Computed values

Within r2SCAN+D3(BJ)-ATM, VMoSi4 (#12) is found to have a density of states within about 0.2 eV of the Fermi energy of 0.330 states/eV per atom.

Within OFR2, Cu4Si (#87) (+2.25% axial strain in the [001] direction) is found to have a density of states within about 0.2 eV of the Fermi energy of 0.266 states/eV per atom, an E_strained − E_unstrained of 2.099 meV per atom and a uniaxial tensile stress (negative in compression) of 2.764 GPa.

Within LAK, LaAg3Si2 (Cmmm) is found to have a density of states within about 0.2 eV of the Fermi energy of 0.357 states/eV per atom.

Within LDA, Ru2RhAl3 (#65) is found to have a density of states within about 0.2 eV of the Fermi energy of 0.633 states/eV per atom.

NaZr2PTe2 (R-3m) (on the lattice of NaZr2AsTe2) was studied in BEEF-vdW, where its density of states within about 0.2 eV of the Fermi energy equals 0.314 states/eV per atom.

ZrAuZn4 (#191) (under biaxial strain of +1.6% in the (11-20) plane) was studied in mBEEF, where its density of states within about 0.2 eV of the Fermi energy equals 0.395 states/eV per atom.

BaRuPb2O6 (R-3) was studied in r2SCAN, where its density of states within about 0.2 eV of the Fermi energy equals 0.235 states/eV per atom, its spin polarization near the Fermi level equals 99.91 % and its largest local spin magnetic moment μ_spin equals 1.342 Bohr magnetons.

Within r2SCAN, LaTiN2 (#123) (at the lattice parameters of LaMoN2) is found to have a density of states within about 0.2 eV of the Fermi energy of 0.369 states/eV per atom, a ⟨vF⟩ of 3.338 10⁵ m/s, a free-carrier plasma energy averaged over all directions of 3.105 eV, an ωp (basal plane) of 2.122 eV, a Drude plasma frequency for light polarized along c of 4.463 eV and a bulk resistivity × MFP, directional mean of 22.15 10⁻¹⁶ Ω m².

FeBi2 (#140) was studied in LDA (VWN), where its density of states within about 0.2 eV of the Fermi energy equals 1.007 states/eV per atom, its spin polarization near the Fermi level equals -59.77 % and its largest local spin magnetic moment μ_spin equals 2.347 Bohr magnetons.

Pt3Cd2Cu (#164) was studied in HSE06, where its density of states within about 0.2 eV of the Fermi energy equals 0.419 states/eV per atom.

Within r2SCAN, TaWC (#8) is found to have a density of states within about 0.2 eV of the Fermi energy of 0.343 states/eV per atom.

Within LAK, Lu2PdAg (P4/mmm) (remark: doubtful) is found to have a density of states within about 0.2 eV of the Fermi energy of 0.521 states/eV per atom and a ⟨vF⟩ of 7.206 10⁵ m/s.